Calculated properties

formula, space group, system, theory, result
monoclinic hafnium(IV) oxide, -, "pair made of a substitutional Ti impurity at the Hf site and a substitutional F impurity at the O site (Ti_Hf–F_O), charge -1, spin 1, on the O site with 3 Hf at a mean 2.08 Å, about C1 symmetry, nucleus: O with 3 Hf at 2.09 to 2.18 Å and 1 Ti at 2.21 Å, 2.21 Å from the atom with the most spin", HSE06, ¹⁷O A_iso 2.32 MHz; anisotropic ¹⁷O hyperfine coupling constant b (A∥ = a + 2b) 0.66 MHz; ¹⁷O quadrupolar coupling constant CQ -0.59 MHz; EFG asymmetry parameter η 0.81; spin-up minus spin-down electron count in the atom's Voronoi cell 0.035 electrons; Ns↑ − Ns↓ in the atom's PAW sphere -0.001 electrons
alpha-aluminum(III) oxide, R-3c, "substitutional Nb impurity at the Al site (Nb_Al), charge +1, spin 1/2, about C1 symmetry, nucleus: O with 3 Al at 1.86 to 1.99 Å and 1 Nb at 2.01 Å, 2.01 Å from the atom with the most spin", DD-PBE0 on HSE06 geometries, ¹⁷O A_iso -1.11 MHz; anisotropic ¹⁷O hyperfine coupling constant b (A∥ = a + 2b) -7.17 MHz; spin-up minus spin-down electron count in the atom's Voronoi cell 0.059 electrons